Formula & Case & Theory & Remark & log10 of the net rate per site in s⁻¹ at 150 °C, for this reaction in the absence of competing ones & log10 of the net rate per site in s⁻¹ at 250 °C, for this reaction in the absence of competing ones & log10 of the net rate per site in s⁻¹ at 350 °C, for this reaction in the absence of competing ones \\
\hline
bare Ru(0001) & reaction Ru(dmpd)2 → C14H21Ru* + H* (by C-H scission; Ru(dmpd)2 = bis(2,4-dimethylpentadienyl)ruthenium) at a full inhibitor layer of (dimethylamino)trimethylsilane (bound by SiMe3(NMe2) → SiC5H14N* + ½ H2; 1.9 per nm²), less one molecule per cell,, 1.57 nm² cell, gas at 10 Pa & transition-state theory on r²SCAN+rVV10 & not checked against measurements; the inhibitors move aside, over an unknown barrier; with estimated vibrations & 4.2 & 4.1 & 4.1 \\